crystal	case	theory	remark	ground-state Bader charge of Hf [e]	net Bader charge of the core-ionized hafnium atom, core-hole charge included [e]
pristine monoclinic HfO₂(001)	surface Hf atom (bonded to 6 O, and to Cl of the adsorbate; 1.2 Å below the adsorbate-free surface's top heavy atom) beside intact adsorbed BCl3, coverage 0.95 × 10¹⁴ cm⁻²	r²SCAN on r²SCAN+rVV10 geometries	the surface is metastable, as it has a lower form; at best metastable, as a reacted form is lower; a bond of the surface opens	2.63	2.77